{"formula": "AlAgSiS4", "sg": "#82", "xc": "DD-RSH-CAM", "theoretical smallest direct gap [eV]": 4.961}
{"formula": "AlGa2B2As5", "sg": "#8", "case": "biaxial ε∥ = -0.5%, (010) plane", "xc": "DFT-HSE06", "theoretical smallest direct gap [eV]": 1.225}
{"formula": "Zr4Au4AlGa3", "sg": "P-43m", "case": "+3% uniaxial strain along [001]", "xc": "r²SCANh", "theoretical smallest direct gap [eV]": 1.064, "median energy of the optical transitions [eV]": 3.115}
{"formula": "chalcopyrite copper gallium selenide", "sg": "#122", "case": "shear strain of +3.6% between the [110] and [001] directions", "xc": "r²SCAN0", "theoretical smallest direct gap [eV]": 2.176, "experiment": "unstrained CuGaSe2 (I-42d): band gap = 1.68 eV (bulk)"}